Computed values

Formula	Space group	Case	Functional	Surface energy σ [J m-2]
RbBiF6	R-3	(11-20) surface, 11.7 Å film	r²SCAN	0.1
Ba2SeTe	P4/mmm, no. 123	(1 1 0) surface plane, film 10.1 angstroms in thickness	PET-OMat-S (machine-learned potential)	0.2
Ni3Cu	C2/m, no. 12	(0 1 0) surface plane, film 6.2 angstroms in thickness	r²SCAN	2.4
TiPo	P63/mmc	(10-10) surface, 6.5 Å film	r²SCAN	0.0